## cubic VMn₂Co [Fm3̄m]
r²SCAN results
shortest Mn–Co distance: 2.53 Å
shortest V–Mn distance: 2.53 Å